compound	system	method	remark	most-stable-site segregation energy, bulk RuAl same-site reference, negative when bound [eV]
Ru substituting for Al at the Σ3 (112)[1-10] symmetric tilt grain boundary in CsCl-type RuAl	boundary loaded with 1.15 solute atoms per nm²	DFT-PBEsol	not checked against measurements	-1.27